Simulation summary

Calculations on AlCl3 on amorphous Al2O3 (7.2 F per nm²) (molecular adsorption, coverage 0.90 nm⁻²) with r²SCAN+rVV10 (remark: one small patch, and a learned potential made the glass; the surface is metastable, as it has a lower form; a bond of the surface opens) yield an adsorbate net charge from Bader analysis of 0.05 e and an adsorption-induced vacuum level shift of 0.56 eV.

Calculations on CH3NH adsorbed on Al-terminated theta-CuAl2(001) with rev-vdW-DF2 yield a q_ads (Bader) of -0.91 e, an adsorbate-induced work function change, one adsorbate per 1.46 nm² of -0.37 eV and a harmonic ν_max of the adsorbate of 3266 cm^-1.

Calculations on HCOO(ads) on CO-precovered Ru(0001) with a CO areal density of 9.8 × 10^14 cm⁻² (1.02 nm² of surface per periodic cell) with rev-vdW-DF2 yield a q_ads (Bader) of -0.49 e, a change in work function due to adsorption of -0.36 eV and a harmonic ν_max of the adsorbate of 3024 cm^-1.

With rev-vdW-DF2, we obtain for Al/Ni-terminated NiAl(110) with adsorbed Al(CH2CHCH2)(C2H5) a q_ads (Bader) of 0.35 e, an adsorbate-induced work function change, one adsorbate per 0.94 nm² of -0.62 eV and a harmonic ν_max of the adsorbate of 3095 cm^-1.

Calculations on cyclo[CH2CH2CH2CH2CH2CH2CH2CH](ads) on Cu(111) with rev-vdW-DF2 yield a q_ads (Bader) of -0.20 e, an adsorbate-induced work function change, one adsorbate per 0.9 nm² of -0.73 eV and a harmonic ν_max of the adsorbate of 2964 cm^-1.

Calculations on the cyclo-CH2CH2CH2CH2CH adsorption structure on RhAl(110) with Al/Rh surface termination with rev-vdW-DF2 yield a q_ads (Bader) of -0.22 e, an adsorbate-induced work function change, one adsorbate per 1.01 nm² of -0.51 eV and a harmonic ν_max of the adsorbate of 2992 cm^-1.

With rev-vdW-DF2, we obtain for CH3N(CH3)CH2CN(CH2)CH3(ads) on NiSi2(111) with Si termination a q_ads (Bader) of -1.48 e, an adsorbate-induced work function change, one adsorbate per 1.15 nm² of -1.32 eV and a harmonic ν_max of the adsorbate of 3072 cm^-1.

Calculations on Ti(OMe)4 adsorbed on bare cubic TaN(100), distorted (molecular adsorption, coverage 0.65 nm⁻²) with r²SCAN+rVV10 (remark: the thin slab distorts; the surface is metastable, as it has a lower form) yield an adsorbate net charge from Bader analysis of -0.91 e and an adsorbate-induced work function change of -0.71 eV.